Computed values

## LiCaAlF$_6$ [P$\bar{3}$1c, No. 163]
RPBE results
lattice parameter a: 5.172 Å
c: 9.905 Å
measured: a = 5.02, c = 9.67 Å (colquiriite)

## LuNiC$_2$ [Amm2, No. 38]
revPBE results
V/N: 11.8 A^3/atom

## Ba$_3$Tb$_2$P$_4$S$_{16}$ [Pbcn, No. 60]
B3LYP results
remark: 4f levels left out
calculated energy gap: 3.83 eV

## Bi$_2$Fe$_4$O$_9$ [Pbam, No. 55]
vdW-DF3-opt2 results
remark: in its own antiferromagnetic order
magnetic moment: 0.00 μB/atom